Computed values

Calculations on a Zr atom (bonded to 4 N, and to 2 F of the surface) of intact adsorbed Zr(NMe2)4 on fluorinated monoclinic HfO2(-111) with a surface F density of 18.3 × 10¹⁴ cm⁻² (0.76 nm⁻² coverage) with r2SCAN ΔSCF on r2SCAN+rVV10 geometries (remark: its lab check passed, but had no case like this; the surface is metastable, as it has a lower form; its calibration, in a metal, may not carry over; a bond of the surface opens; less sure for a transition metal in a compound) yield a core-level Zr 3d5/2 binding energy (from the vacuum level of the adsorbate-free surface, calibrated to one measured line) of 187.80 eV.
With PBEsol ΔSCF on r2SCAN+rVV10 geometries, we obtain for a surface Zr atom (bonded to 6 O, and to O of the adsorbate; 1.5 Å below the adsorbate-free surface's top heavy atom) beside intact adsorbed tBuCOOH on hydroxylated (-111) surface of monoclinic ZrO2 with 4.5 bridging OH groups per nm² (0.75 nm⁻² coverage) (remark: its lab check passed, but had no case like this; its calibration, in a metal, may not carry over; at best metastable, as a reacted form is lower; less sure for a transition metal in a compound) a core-level Zr 3d5/2 binding energy (from the vacuum level of the adsorbate-free surface, calibrated to one measured line) of 185.69 eV.